DFT results

RbInO2 in R-3m by HSE → calculated minimum direct energy gap 3.82 eV, D<sub>calc</sub> 6.23 g/cm^3
As<sub>4</sub>ClCs<sub>2</sub>NaO<sub>12</sub>Ta<sub>2</sub> in Fd-3 by r²SCAN → D<sub>calc</sub> 4.41 g/cm^3, decomposition energy (negative if stable) 85 meV atom⁻¹, cohesive energy (E<sub>coh</sub>) 4.99 eV atom⁻¹
Ge<sub>2</sub>O<sub>6</sub>Sn in P4<sub>2</sub>/mnm by r²SCAN → high-frequency dielectric constant ε<sub>∞</sub> (r2SCAN) 4.09
In2GaAlSb4 in I-4 by HSE → formation energy -0.24 eV atom⁻¹
As<sub>2</sub>BRb<sub>3</sub>(001) surface in Immm by r2SCAN+rVV10 → E<sub>vac</sub> − E<sub>VBM</sub> 2.18 eV
AsGeNi<sub>4</sub>(100) surface in P2<sub>1</sub>/m, spin-restricted by r²SCAN → specific surface energy 0.95 J m-2
Cs<sub>2</sub>NaSeSi in P-42m by r2SCAN+rVV10 → atomic volume 35.9 Å^3/atom
BiIO<sub>2</sub>Sr in Cmcm by r²SCAN → formation energy -2.02 eV atom⁻¹